Zn4CdMg3O8 in Pm, [001], [010] shear strain component = +3% by r²SCAN+D3(BJ) -> theoretical direct gap E_g,dir 1.667 eV
SnHfSe4 in P-3m1, biaxially strained by -1.6% in the (0001) plane by HSE06@PBE -> theoretical band gap E_g 0.87 eV
Hf5SnN8 in R-3m, biaxially strained by -2% in the (0001) plane by DFT-PBE -> lattice parameter a 6.326 angstrom, c 15.85 angstrom, calculated density 10.19 g/cc, average distance from each atom to its closest neighbor 2.100 angstrom, shortest bond length from Hf to its first coordination sphere 2.063 angstrom, first-shell Hf bond distance (max.) 2.186 angstrom
AlInN2 in P4/mmm by PET-MAD-S 1.6 (machine-learned potential) -> atomic volume 10.6 Å³ per atom
SnInAg6 in P4/mmm, biaxially strained by -1.5% in the (001) plane by DFT (LDA) -> atomic volume 17.2 Å³ per atom
Sn2CaBaO6 in P4/mmm, at the lattice parameters of SrCaSn2O6 by DFT-PBE -> average distance from each atom to its closest neighbor 2.198 angstrom, mean distance between the barium site and the 12 closest atoms 2.935 angstrom
Nb2ZrHfN4 in Pmm2 by DFT-PBE -> density of states within about 0.2 eV of the Fermi energy 0.368 states/eV per atom
SrLaCuO4 in Cmmm by DFT-r2SCAN -> calculated density 6.373 g/cc, average distance from each atom to its closest neighbor 2.114 angstrom, lattice parameter a 5.419 angstrom, unit cell dimension b 12.60 angstrom, c 5.405 angstrom